First-principles data

Q: What does r2SCAN+rVV10 give for K6HgSe4 in P63mc?
A: The m_e* (∥ ab) is 0.31 m₀ and the electron effective mass along c is 0.37 m₀.